DFT results

an isolated pair of neutral Br and Tc atoms, lowest electronic state found, positive if the Tc end is positive | scalar-relativistic r2SCAN | net electric dipole at a pair distance of 1.3 Å: -0.72 D | net electric dipole at a pair distance of 1.4 Å: -0.34 D | net electric dipole at a pair distance of 1.5 Å: 0.30 D | net electric dipole at a pair distance of 1.6 Å: 0.99 D | net electric dipole at a pair distance of 1.8 Å: 1.51 D | net electric dipole at a pair distance of 2 Å: 2.22 D